rev-vdW-DF2 run on surface reaction Ir(PF₃)₄_ads → Ir(PF₃)₃_ads + PF₃_ads at the Al/Ir-terminated (110) surface of IrAl (remark: the saddle is mainly another motion than the bond's breaking) finished: Ir-P distance in the transition state (breaking bond) = 2.47 Å, magnitude of the transition state's imaginary frequency (rigid slab) = 30 cm-1, net Bader charge on the adsorbate in the transition state = -0.84 e, zero-point correction to the forward barrier = 0.00 eV